crystal  symmetry  theory  cell volume per atom [Å^3/atom]
GdTiO3  Pnma  r2SCAN  11.7